First-principles data

InMe3 adsorbed on hydroxylated monoclinic ZrO2(-111), with 2.3 terminal OH, 2.3 bridging OH and 2.3 H2O per nm², coverage 0.75 per nm², intact; r2SCAN+rVV10 (remark: a bond of the surface opens); shortest In-O bond length between adsorbate and surface 2.32 angstrom; largest Δd(In-C) on adsorption 0.054 angstrom